Calculated properties

## monoclinic ZrO2 [P21/c], Au on Zr's site, charge 0, spin 1/2, about C1 symmetry, nucleus: O with 3 Zr at 2.08 to 2.18 Å and 1 O at 2.38 Å, 2.38 Å from the atom with the most spin
r2SCAN on HSE06 geometries results
remark: this charge is never the stable one; in a test radical the isotropic part was over 25% off the all-electron value
¹⁷O Fermi contact term: -42.8 MHz
anisotropic part b of the ¹⁷O hyperfine interaction (A∥ = a_iso + 2b): -31.8 MHz

## 2H-molybdenum ditelluride, molybdenum-site germanium
r2SCAN+rVV10 with HSE06 band edges results
remark: not converged with the cell's size
transition level ε(−/0) measured from the VBM: 0.68 eV
transition level ε(−/0) measured down from the CBM: 0.51 eV

## amorphous indium-zinc oxide (1:3 In:Zn), O atom (bonded to 4 Zn; 3.73 Å from the defect) at interstitial H (charge +1; as a hydroxyl; nearest metals Zn at 2.4 Å, Zn at 2.4 Å, Zn at 2.5 Å, Zn at 2.5 Å and In at 3.0 Å)
LAK on r2SCAN geometries results
remark: such values missed their lab check; a learned potential made the glass; includes a lasting rearrangement of the glass; the sign means little, as η is near 1
¹⁷O quadrupole coupling constant (C_Q): -2.42 MHz

## Ga_Si defect near the interface of SiO2 with the polar faces of GaN, 1.3 Å into the amorphous SiO2 from interface 2, the N face, (000-1), of GaN against SiO2, at a site bonded to 1 N + 3 O, Fermi level at the VBM of GaN, against α-Ga and Si
HISS results
remark: one site in one model; a hybrid's energy for a metal is a doubtful reference; not checked against measurements
ΔEf, charge state +1: 2.50 eV
ΔEf, charge state 0: 4.49 eV
ΔEf, charge state -1: 5.36 eV

## gas-phase conversion of GeCl2F2 to GeClF3 via protonolysis by HF with release of HCl
ωB97M-V//ωB97X-D3(BJ) results
Eckart tunnelling factor κ at 100 °C for the highest TS: 1.2
Eckart tunnelling factor κ at 200 °C for the highest TS: 1.1
Eckart tunnelling factor κ at 300 °C for the highest TS: 1.1
Eckart tunnelling factor κ at 400 °C for the highest TS: 1.1

## reactant complex of the gas-phase ligand exchange AlH(CH3CH(CH3)O)(CH3) + BH3 → AlH2(CH3CH(CH3)O) + BH2CH3, spin-zero state
ωB97X-D3(BJ) results
B–C distance (bond formed in the reaction): 3.56 Å
MBO(B–C) for the bond formed during the reaction: 0.00

## vapor-phase conversion of Rh(CH2CHCH2)(CO) into Rh(CH2CHCH2)(SiH2Cl)Cl(CO) via SiH2Cl2 oxidative addition
ωB97X-D3(BJ) results
q(Rh) (Hirshfeld, reactant 1): 0.19 e
reacting Si-Cl bond distance in reactant 2: 2.04 Å
second-reactant Mayer bond order for the Si–Cl bond that undergoes reaction: 1.18
q(Si) (Hirshfeld, second reactant): 0.35 e

## the transition state of the gas-phase abstraction Cu(P(CH3)3)(acac) + O → Cu(P(CH2)(CH3)2)(acac) + OH, triplet path; acac: acetylacetonate
ωB97X-D3(BJ) results
net spin population on the first reactant fragment: 1.30

## elementary reaction HMe-amd* → Me-amd* + H* at the Co/Si-terminated (110) face of CoSi2, HMe-amd: N,N'-dimethylacetamidine, Me-amd: N,N'-dimethylacetamidinate
harmonic transition-state theory on r2SCAN+rVV10//rev-vdW-DF2 results
remark: the same calculation in rev-vdW-DF2 missed its lab check on barriers
base-10 logarithm of the forward reaction rate constant in s⁻¹ at 200 °C: 7.6
base-10 logarithm of the forward reaction rate constant in s⁻¹ at 300 °C: 8.7
base-10 logarithm of the forward reaction rate constant in s⁻¹ at 400 °C: 9.5
300 °C reverse rate constant per site at unit coverages, log10(k/s⁻¹): 4.0
log10 of the reaction probability per incident gas molecule at 300 °C: 0.0

## subsurface hydrogen occupying an interstitial position in Al-terminated NiAl(100), 1.5 H/nm², most stable site at a depth of 2.15–4.3 Å
rev-vdW-DF2 results
remark: this method missed its lab check on pure metals; the clean slab may be magnetic
E_abs(H) vs. ½ H2(g) (exothermic if < 0): 0.76 eV

## alpha-quartz germanium oxide, oxygen divacancy, charge +2, atom: Ge with 4 O at 1.72 to 1.92 Å, part of the defect
PBEsol ΔSCF on r2SCAN geometries results
remark: such values missed their lab check; an unsure alignment
ΔBE(Ge 2p) vs. defect-free bulk: 1.44 eV

## As replacing Al near the interface between an Al2O3 overlayer and cation-terminated In0.5Ga0.5As(001), 1.5 Å into the amorphous Al2O3 from interface 1, the upper cation-terminated (001) face of In0.5Ga0.5As against Al2O3, at a site bonded to 4 O
HSE06 results
remark: one site in one model
net spin magnetic moment in charge state -2: 0.00 μB
length of the shortest bond formed by the As atom, with O, charge state -2: 1.733 Å
IAO partial charge on As (charge state -2): 1.28 e